Calculations on a single Cu adatom at a densely packed step edge of Ag(100) with r2SCAN+rVV10 (remark: this method missed its lab check on barriers) yield a hopping activation energy on the upper side of the step, on the terrace of 0.672 eV, an Ed for hopping along the lower side of the step edge of 0.440 eV, an energy barrier for an adatom at the upper step edge to hop down to the lower terrace of 0.871 eV, an EES (hopping), descent saddle relative to terrace saddle of 0.252 eV, an Ea for step descent by exchange (initial state at the upper step edge) of 0.346 eV and an Ehrlich–Schwoebel barrier for exchange (step-descent saddle energy minus terrace saddle energy) of -0.273 eV.
With transition-state theory on HSE06-D3(BJ)//r2SCAN+rVV10, we obtain for MoO2Cl2 adsorbed on a full inhibitor layer of bis(dimethylamino)dimethylsilane (bound by SiMe2(NMe2)2 + H* → SiC4H12N* + C2H7N; 2.1 per nm²), less one molecule per cell, on amorphous SiO2 with 4.1 OH per nm² (1.45 nm² cell) (remark: not checked against measurements; a better pose may have been missed; one patch of a glass that a learned potential made; the reference layer relaxed to a lower form; the slab has a lower form; with estimated vibrations) a molecular desorption activation energy from the local Arrhenius slope at 400 °C of 0.70 eV, a log10 k_des (k_des in s⁻¹) for desorption of the intact molecule at 250 °C of 11.2 and a log10 k_des (k_des in s⁻¹) for desorption of the intact molecule at 400 °C of 12.7.
With HSE06 on r2SCAN geometries, we obtain for an O atom (bonded to 1 In and 2 Ga; 3.74 Å from the defect) at interstitial H (charge -1; as a hydroxyl; nearest metals Ga at 2.3 Å, In at 2.6 Å, Zn at 3.0 Å, Ga at 3.1 Å and In at 3.1 Å) in reduced-density amorphous InGaZnO4 (ρ = 4.75 g cm⁻³) (remark: such values missed their lab check; a learned potential made the glass; metals trap two of the electrons, and in HSE06 such forms are almost never as stable as charge +1) a ¹⁷O QCC (C_Q) of 5.78 MHz.
With harmonic transition-state theory on rev-vdW-DF2, we obtain for the step in which adsorbed Mo(OH)Cl3 and adsorbed H react to give adsorbed MoCl3 and adsorbed H2O on Mo(110) (remark: this method missed its lab check on barriers; only an estimate, as no saddle converged; further bonds break past the saddle) a log10 k_fwd (s⁻¹ per site, unit coverages) at 200 °C of -6.4, a log10 k_fwd (s⁻¹ per site, unit coverages) at 300 °C of -2.6, a log10 k_fwd (s⁻¹ per site, unit coverages) at 400 °C of 0.1 and a lg(k_rev/s⁻¹) at 300 °C, site-normalised, unit coverages of 13.1.
With ωB97M-V/SMD//B3LYP-D4, we obtain for Si–H bond cleavage by aqueous HF in Si(OSiH3)3-H (a cluster model of the native oxide on Si) (microsolvated by 3 extra waters, 1 mol/L etchant, associative route) (remark: this method missed its lab check) a G_rel of the reactant complex (RC) at 25 °C, with the infinitely separated reactants set to zero of 33.4 kJ mol⁻¹, a first transition-state free energy with respect to infinitely separated reactants (silicon–fluorine bond formation and hydrogen transfer, 25 °C) of 60.4 kJ mol⁻¹, a ΔG of the adduct intermediate with respect to the separate reactants at 25 °C of 54.2 kJ mol⁻¹, a free energy of the second transition state (Si–H bond breaking with 2 hydrogen transfers) with respect to the isolated reactants at 25 °C of 83.3 kJ mol⁻¹ and a ΔG of the product complex vs. separated reactants (25 °C) of -72.5 kJ mol⁻¹.
Calculations on gaseous Ga(OEt)⁺ (doublet, cation of: ethoxogallium) with ωB97X-D3(BJ) yield a Ga–O interatomic distance of 2.219 Å.
With transition-state theory with Eckart tunneling on PBE0-D3(BJ)//ωB97X-D3(BJ), we obtain for the vapor-phase conversion of IrF6 and Al(CH3)2Cl into IrClF5 and Al(CH3)2F by exchange of ligands (remark: not checked against measurements; in ωB97M-V at 300 °C it's limited by collisions, so only an upper bound; overstated, as the saddle lies below the reactants; the pair may be trapped as a complex; strong spin-orbit coupling is left out) a log₁₀ of the second-order rate constant (cm³ molecule⁻¹ s⁻¹) in the infinite-pressure limit at 100 °C of -9.6, a log₁₀ of the second-order rate constant (cm³ molecule⁻¹ s⁻¹) in the infinite-pressure limit at 200 °C of -9.5, a log₁₀ of the second-order rate constant (cm³ molecule⁻¹ s⁻¹) in the infinite-pressure limit at 300 °C of -9.5 and a log₁₀ of the second-order rate constant (cm³ molecule⁻¹ s⁻¹) in the infinite-pressure limit at 400 °C of -9.5.
Calculations on hexagonal TiP (titanium phosphide) (#194) (relaxed using the r2SCAN functional) with HSE06 + Boltzmann transport with a constant relaxation time (remark: the same calculation in r2SCAN missed its lab check on Hall coefficients for a constant mean free path; the mean Hall coefficient's sign depends on the scattering that is assumed) yield a normal Hall coefficient at 295 K (low field along a, negative for n-type conduction) of 3.07 ×10⁻¹⁰ m³/C, an ordinary weak-field Hall coefficient at 295 K with the field along the c axis (negative for electron-like carriers) of -2.32 ×10⁻¹⁰ m³/C and an orientation-averaged normal Hall coefficient at 295 K (low field, negative for n-type conduction) of 1.28 ×10⁻¹⁰ m³/C.